First-principles data

crystal	case	functional	remark	BE(P 2p3/2) relative to E_vac of the surface prior to adsorption (single-line experimental calibration) [eV]	binding energy offset of the phosphorus 2p3/2 photoemission peak from the substrate's own peak [eV]
clean InP(110)	surface P atom (bonded to 3 In, and to Hf of the adsorbate; 0.1 Å below the adsorbate-free surface's top heavy atom) beside intact adsorbed Hf(NMe2)4, adsorption density 0.68 nm⁻²	HSE06 ΔSCF on r²SCAN+rVV10 geometries	its lab check passed, but had no case like this	132.94	-0.40